1. CsMgAuS2 [Cmme]: PET-OMat-S (machine-learned potential) shear modulus (VRH average) 7.56 GPa, polycrystalline Young's modulus (Hill) 20.06 GPa, isotropic Poisson ratio (VRH) 0.326, polycrystalline longitudinal elastic wave velocity v_l 2.449 km/s, polycrystalline shear wave velocity 1.243 km/s, elastic Debye temperature θ_D 136.0 K
2. RbScC2S6 [R-3]: MACE-MPA-0 (machine-learned potential) (remark: doubtful: it relaxed to a cell whose proportions differ from the given one's by over 8%) shear modulus (VRH average) 7.05 GPa, polycrystalline Young's modulus (Hill) 19.43 GPa, C11 36.84 GPa, C12 21.70 GPa, C13 19.96 GPa, C33 43.03 GPa
3. PbGe2Si2 [R3m]: SevenNet-l3i5 (machine-learned potential) shear modulus (VRH average) 19.67 GPa, polycrystalline Young's modulus (Hill) 52.40 GPa, C11 80.84 GPa, C12 37.71 GPa, C13 36.95 GPa, C33 82.61 GPa
4. Ba3ZnO4 [R-3c]: MACE-MPA-0 (machine-learned potential) shear modulus (VRH average) 31.77 GPa, polycrystalline Young's modulus (Hill) 82.47 GPa, C11 128.6 GPa, C12 54.64 GPa, C13 44.13 GPa, C33 85.57 GPa
5. BaGaBi [P3m1]: DFT-PBEsol shear modulus (VRH average) 19.37 GPa, polycrystalline Young's modulus (Hill) 49.26 GPa, C11 66.34 GPa, C12 20.44 GPa, C13 26.99 GPa
6. Cd2HgZnS4 [Amm2]: PET-OMAD-S (machine-learned potential) shear modulus (VRH average) 20.00 GPa, polycrystalline Young's modulus (Hill) 54.18 GPa, isotropic Poisson ratio (VRH) 0.355, polycrystalline longitudinal elastic wave velocity v_l 4.022 km/s, polycrystalline shear wave velocity 1.908 km/s, elastic Debye temperature θ_D 223.5 K
7. ZrAu6Al [P4/mmm]: MACE-MPA-0 (machine-learned potential) shear modulus (VRH average) 14.06 GPa, polycrystalline Young's modulus (Hill) 40.70 GPa, C11 139.4 GPa, C12 117.8 GPa, C13 122.5 GPa, C33 145.8 GPa
8. CsCdSb [P4/nmm]: PET-MAD-S 1.6 (machine-learned potential) shear modulus (VRH average) 11.07 GPa, polycrystalline Young's modulus (Hill) 27.89 GPa, C11 40.61 GPa, C12 9.36 GPa, C13 11.47 GPa, C33 29.50 GPa